| formula | case | theory | remark | share of the carriers on layer 3 from the bottom with 1×10¹³ electrons per cm² | share of the carriers on layer 4 from the bottom with 1×10¹³ electrons per cm² | share of the carriers on layer 1 from the bottom with 3×10¹³ electrons per cm² | share of the carriers on layer 2 from the bottom with 3×10¹³ electrons per cm² | share of the carriers on layer 3 from the bottom with 3×10¹³ electrons per cm² | share of the carriers on layer 4 from the bottom with 3×10¹³ electrons per cm² |
|---|---|---|---|---|---|---|---|---|---|
| 4-layer WS2 with AbA BcB AbA BcB stacking | stacking order: bottom → top, anions: uppercase, doping: symmetric dual gate, carrier temperature: 300 K, geometry: fixed | r2SCAN+rVV10 | not checked against measurements | 0.33 | 0.18 | 0.34 | 0.15 | 0.22 | 0.28 |